First-principles data

| Crystal | Space group | Case | Method | Result |
|---|---|---|---|---|
| monoclinic Zr2Ta3Ge4 | P21/c | (010) face, 13.9-Å-thick slab | r2SCAN+SOC | work function φ 3.63 eV |
| Sc3CAs | Cmcm | (100) surface, 3.5 Å film | r2SCAN+SOC | calculated E_gap 0.00 eV |
| rhombohedral ZnInAsSe | R3m | (11-20) face, 4.2-Å-thick slab | DFT (PBEsol) | ionisation energy 5.39 eV |
| orthorhombic YRuSn2 | Cmcm | (001) face, 3.7-Å-thick slab | DFT (PBEsol) | surface energy γ 1.39 J m⁻² |
| cubic Rh2CuGe | Fm-3m | Ir_Rh, sublattice concentration 1/16 | r2SCAN meta-GGA | unit-cell parameter a 5.935 angstrom; mean dopant-site bond length (CN = 8) 2.576 angstrom; relative change in volume per atom 0.140 % |
| tetragonal Cs2CaCl2I2 | I4/mmm | (100) face, 13.5-Å-thick slab | HSE06 hybrid DFT | average nearest-neighbor distance ⟨dNN⟩ 3.116 angstrom; slab thickness between the outermost nuclei 11.27 angstrom; minimum nearest-neighbour distance 2.677 angstrom |
| monoclinic Y4AuGaO | P21/m | - | HSE06 hybrid DFT | DOS within ~0.4 eV of EF 0.220 states/eV per atom |
| tetragonal Li2MnSnSe4 | I-4 | neutral V_Se, 32 atoms per supercell | r2SCAN meta-GGA | avg. 1NN radial relaxation around the defect (+ outward, − inward) 0.071 angstrom; largest displacement of a host atom 0.673 angstrom |